amorphous SiO2 with 4.1 OH per nm², (cyclopentadienyl)tris(dimethylamido)hafnium adsorbed on a full inhibitor layer of bis(dimethylamino)dimethylsilane (bound by SiMe2(NMe2)2 + H* → SiC4H12N* + C2H7N; 2.1 per nm²), 1.45 nm² cell / optB88-vdW//r2SCAN+rVV10 (remark: not checked against measurements; one patch of a glass that a learned potential made; the slab has a lower form) / molecular adsorption energy (negative if bound): -1.12 eV
clean (110) facet of Mo, butanal adsorbed, 1.12 nm² surface unit cell / rev-vdW-DF2//r2SCAN+rVV10 (remark: this method missed its lab check on desorption) / molecular adsorption energy (negative if bound): -2.31 eV
amorphous TiO2 with 4.1×10¹⁴ OH/cm², H2 adsorbed on a full inhibitor layer of butylphosphonic acid (bound by BuPO3H2 + OH* → PC4H10O3* + H2O; 3.4 per nm²), 1.46 nm² surface unit cell / rev-vdW-DF2//r2SCAN+rVV10 (remark: r2SCAN+rVV10 missed its lab check on layers' densities and losses; one patch of a glass that a learned potential made) / molecular adsorption energy (negative if bound): -0.10 eV
clean (0001) facet of Ru, tetrakis(dimethylamido)hafnium adsorbed on a full inhibitor layer of HCOOH (bound by HCOOH → CHO2* + ½ H2; 7.6 per nm²), 1.57 nm² surface unit cell / r2SCAN+rVV10 (remark: not checked against measurements) / molecular adsorption energy (negative if bound): -0.99 eV
TiN(111) capped by 1 ML O in the next-layer N positions, with one in three O bearing H, bis(ethylcyclopentadienyl)ruthenium adsorbed, 0.93 nm² surface unit cell / optB88-vdW//r2SCAN+rVV10 (remark: not checked against measurements; crowded by its periodic images) / molecular adsorption energy (negative if bound): -1.44 eV
bare W(110), MoCl5 adsorbed on a full inhibitor layer of butyltrihydroxysilane (bound by Si(nBu)(OH)3 → SiC4H11O3* + ½ H2; 5.4 per nm²), 1.48 nm² cell / optB88-vdW//r2SCAN+rVV10 (remark: not checked against measurements; the adsorbed precursor is ionized, so this holds only at about one per cell) / molecular adsorption energy (negative if bound): -1.82 eV
amorphous Si3N4 surface with 4.3 NH2 nm⁻² and 4.3 NH nm⁻², bis(ethylcyclopentadienyl)ruthenium adsorbed on a full inhibitor layer of acetylacetone (enol) (bound by Hacac + NH2* → C5H7O2* + NH3; 3.4 per nm²), less one molecule per cell,, 1.16 nm² surface unit cell / HSE06-D3(BJ)//r2SCAN+rVV10 (remark: not checked against measurements; one patch of a glass that a learned potential made; the slab has a lower form) / molecular adsorption energy (negative if bound): -0.85 eV
amorphous HfO2 with 6.7×10¹⁴ OH/cm², MoO2Cl2 adsorbed on a full inhibitor layer of acetylacetone (enol) (bound by Hacac + OH* → C5H7O2* + H2O; 3.3 per nm²), less one molecule per cell,, 1.19 nm² surface unit cell / rev-vdW-DF2//r2SCAN+rVV10 (remark: not checked against measurements; includes a rearrangement of the surface; one patch of a glass that a learned potential made) / molecular adsorption energy (negative if bound): -0.94 eV
clean (111) facet of Cu, tetrakis(dimethylamido)hafnium adsorbed on a full inhibitor layer of trichloro(propyl)silane (bound by Si(nPr)Cl3 → SiC3H7Cl2* + Cl*; 2.0 per nm²), 1.48 nm² surface unit cell / r2SCAN+rVV10 (remark: not checked against measurements) / molecular adsorption energy (negative if bound): -0.74 eV
amorphous Al2O3 with 7.2×10¹⁴ OH/cm², trimethylaluminium adsorbed on a full inhibitor layer of bis(dimethylamino)dimethylsilane (bound by SiMe2(NMe2)2 + H* → SiC4H12N* + C2H7N; 1.8 per nm²), less one molecule per cell,, 1.11 nm² surface unit cell / HSE06-D3(BJ)//r2SCAN+rVV10 (remark: not checked against measurements; includes a rearrangement of the surface; one patch of a glass that a learned potential made; the slab has a lower form) / molecular adsorption energy (negative if bound): -1.85 eV
(110) face of silicon in which every outermost atom carries one hydrogen atom, AsH3 adsorbed, 1.25 nm² surface unit cell / optB88-vdW//r2SCAN+rVV10 (remark: not checked against measurements) / molecular adsorption energy (negative if bound): -0.21 eV
bare Si0.5Ge0.5(100) in the p(2×2) buckled-dimer reconstruction, BCl3 adsorbed, 1.22 nm² surface unit cell / r2SCAN+rVV10 (remark: not checked against measurements; one random arrangement of the alloy) / molecular adsorption energy (negative if bound): -0.43 eV